Calculated properties

SnCdK$_2$I$_6$ [R3] by r2SCAN → average electron effective mass 0.36 m_e
Rh3Mg2In [P4/mmm] by PBEsol → E$_{form}$ -0.44 eV atom⁻¹